4H-SiC (space group P63mc), Be on Si's site, 4H polytype, charge -1, spin 1/2, on the hexagonal site of Si, about Cs symmetry, nucleus: Be with 3 C at 1.82 to 1.83 Å, part of the defect, 2.29 Å from the atom with the most spin; HSE06 hybrid DFT; smallest-magnitude principal ⁹Be hyperfine value -0.20 MHz; intermediate-magnitude principal ⁹Be hyperfine value 3.96 MHz; largest in absolute value of the three ⁹Be principal hyperfine couplings 4.07 MHz
2H-AlN, complex of Zn at the Al position and Be at the Al position, charge +1, spin 3/2, about Cs symmetry, nucleus: Be with 3 N at 1.69 to 1.77 Å, part of the defect, 2.56 Å from the atom with the most spin; HSE06 hybrid DFT (remark: a lower, rearranged state exists; a state with opposed spins is lower; the ground state is unsure); smallest-magnitude principal ⁹Be hyperfine value 0.97 MHz; intermediate-magnitude principal ⁹Be hyperfine value 1.23 MHz; largest in absolute value of the three ⁹Be principal hyperfine couplings 2.19 MHz